compound; space group; theory; result
Rh8MgLa3; R3m; r2SCAN; "n(La 5d) per atom summed over filled states 2.3; barycentre of the filled part of the La 5d band referenced to the Fermi energy -2.57 eV; n(La 4f) per atom summed over filled states 0.2; barycentre of the filled part of the La 4f band referenced to the Fermi energy -1.75 eV; n(Rh 4d) per atom summed over filled states 8.3; barycentre of the filled part of the Rh 4d band referenced to the Fermi energy -2.29 eV"
CaLaCo2Ge4; Amm2; r2SCAN; "bare plasma frequency ω_pl 2.55 eV; √⟨v_F²⟩ 2.87 ×10⁵ m/s; λ × ρ_0 23.9 ×10⁻¹⁶ Ω m²; min. plasma freq. 1.75 eV; largest principal plasma frequency 3.02 eV; resistivity × MFP along the best axis 18.0 ×10⁻¹⁶ Ω m²"
AuAgMgY; F-43m; r2SCAN; "λ at the reflectance dip 480 nm; reflectance R(λ_dip) 29 %"
C19H15NO4; P-1; r²SCAN+rVV10; "n(N 2p) per atom summed over filled states 3.4; centroid of the occupied N 2p PDOS (E_VBM = 0) -5.44 eV"
RuSc6Te2; P-62m; r2SCAN; total DOS at the Fermi energy calculated with SOC 0.96 per eV per atom
GaAg3La2; Imm2; r2SCAN; "Im ε_inter at ħω = 0.5 eV 80; Im ε_inter at ħω = 0.75 eV 50; Im ε_inter at ħω = 1 eV 37; Im ε_inter at ħω = 1.25 eV 25; Im ε_inter at ħω = 1.5 eV 19; Im ε_inter at ħω = 2 eV 14"
MgPd4Zn2Sn; P4/mmm; r2SCAN; "width of the hyperbolic frequency range 0.00 eV; average interband dielectric loss factor ε″ over the 800–2500 nm band 21"
Rh3NiSr4O12; Im-3m; r²SCAN+U; "colour parameter L* 69; colour parameter a* -10; b* value 17; CIELAB chroma 20"
Al2InF9; P321; r2SCAN; "Al quadrupolar coupling magnitude 0.178 MHz; highest Al NQR frequency 0.053 MHz"
NbBaF6; R-3m; r2SCAN; "magnetic ordering (Curie) temperature 0.41 K; magnetic ordering temperature in the mean-field approximation 0.54 K; Curie–Weiss θ 0.54 K; total magnon bandwidth W_mag 0.43 meV; spin-wave stiffness constant D 1.6 meV Å²; exchange stiffness 0.00 pJ/m"
Ni2HfMg; Fm-3m; r2SCAN; electronic DOS at the Fermi energy 0.63 per eV per atom
AlNiPt2; Cmmm; r2SCAN; "magnetisation μ_0M 0.18 T; spin polarization at the Fermi level -44 %"
FeBi2SrO6; R3; r²SCAN+U; cell volume per atom 15 Å3/atom
Ga3Ni12W; P4/mmm; r2SCAN; "magnetisation μ_0M 0.077 T; spin polarization at the Fermi level -55 %"
Zr2Na5F13; C2/m; r2SCAN; "bulk/shear modulus ratio 2.18; longitudinal sound velocity v_L 4.92 km s⁻¹; shear-wave speed c_s 2.62 km s⁻¹; Debye-averaged speed of sound 2.93 km s⁻¹; Debye temp. 369 K; lower limit of lattice thermal conductivity 1.0 W/mK"
Bi2CeCs2S6; C2/m; r²SCAN+rVV10; "centroid of the occupied Bi 6s PDOS (E_VBM = 0) -9.55 eV; n(Bi 6p) per atom summed over filled states 2.1; n(S 3p) per atom summed over filled states 4.7; centroid of the occupied S 3p PDOS (E_VBM = 0) -1.70 eV"
RuCrV2; P4/mmm; r2SCAN; "magnetisation μ_0M 0.007 T; spin polarization at the Fermi level 58 %"
RbFeS2O8; P-3; r²SCAN+U; ⟨μ_spin(Fe)⟩ including induced moments 5 Bohr magnetons
BaBAsO5; P3121; HSE06; calculated VBM–CBM gap 5.8 eV
MgMn2F6; R-3; r²SCAN+U; "formation energy relative to the convex hull 99 meV atom⁻¹; theoretical density 3.05 g/cc"
HfTl2I6; R-3; r²SCAN+rVV10; E_form -0.9 eV/atom
Zn4OS3; P-43m; r2SCAN; "11 component of the elastic stiffness tensor in Voigt notation 121 GPa; 12 component of the elastic stiffness tensor in Voigt notation 76.1 GPa; 44 component of the elastic stiffness tensor in Voigt notation 50.7 GPa"
In5MnSc; P4/mmm; r2SCAN; "Mn quadrupolar coupling magnitude 4.35 MHz; highest Mn NQR frequency 1.30 MHz"
C14H17N3O4; P-1; r²SCAN + SOC; "valence-band spin splitting 0.00 meV; α (VB spin splitting) 0.00 eV Å; conduction-band spin splitting Δ_c 0.00 meV; conduction band spin splitting parameter α_c 0.00 eV Å"